First-principles data

LuIn$_{3}$ (Pm$\bar{3}$m)
functional: PBE
magnetic moment per atom: 0.00 μB/atom